Q: What does r²SCAN give for an O atom (bonded to 2 In, 1 Ga and 1 Zn; 3.52 Å from the defect) at interstitial H (charge +1; as a hydroxyl; nearest metals Ga at 2.4 Å, Zn at 2.4 Å, In at 3.1 Å, Ga at 3.3 Å and Ga at 3.3 Å) in amorphous InGaZnO4 of low density (5.24 g/cm³) (remark: such values missed their lab check; a learned potential made the glass)?
A: The ¹⁷O QCC (C_Q) is 2.78 MHz and the asymmetry η_Q of the quadrupole coupling tensor is 0.52.

Q: What does r²SCAN give for an O atom (bonded to 4 In at 2.10 to 2.38 Å) in non-crystalline In–Ga–Zn oxide with [In]:[Ga]:[Zn] = 2:1:1 (defect-free, quenched sample 1) (remark: such values missed their lab check; a learned potential made the glass; the sign means little, as η is near 1)?
A: The ¹⁷O QCC (C_Q) is -1.46 MHz and the asymmetry η_Q of the quadrupole coupling tensor is 0.95.

Q: What does r²SCAN give for an O atom (bonded to 1 In and 2 Ga; 3.61 Å from the defect) at interstitial H (charge +1; as a hydroxyl; nearest metals Ga at 2.4 Å, Zn at 2.7 Å, In at 2.7 Å, Ga at 2.8 Å and In at 3.0 Å) in non-crystalline In–Ga–Zn oxide with [In]:[Ga]:[Zn] = 1:2:1 (remark: such values missed their lab check; a learned potential made the glass)?
A: The ¹⁷O QCC (C_Q) is 5.93 MHz and the asymmetry η_Q of the quadrupole coupling tensor is 0.65.

Task: estimate the HSE06 on r²SCAN geometries result for an O atom (bonded to 2 In and 1 Ga; 3.10 Å from the defect) at an O vacancy holding two H (charge +2; as one H on metal and a hydroxyl; the missing O was bonded to 1 In, 1 Ga and 2 Zn; nearest metals Ga at 1.8 Å, Zn at 2.1 Å, In at 2.5 Å, Zn at 2.9 Å and Zn at 3.5 Å) in non-crystalline In–Ga–Zn oxide with [In]:[Ga]:[Zn] = 4:2:3 (remark: such values missed their lab check; a learned potential made the glass).
Answer: ¹⁷O QCC (C_Q) 4.16 MHz